- GaEt3 adsorbed on a free monolayer of h-BN, coverage 0.74 per nm², intact: r²SCAN+rVV10 nearest nonbonded approach of adsorbate Ga to surface N 3.21 Å